Simulation summary

With r²SCAN, we obtain for hexagonal zinc beryllium telluride (ZnBe2Te3) (P63mc) a ΔHf of -0.47 eV atom⁻¹.
Calculations on Cu3MoO6 (Pa-3) with r²SCAN+U yield a modulus of rigidity (G) of 57 GPa and a Young's modulus of elasticity of 149 GPa.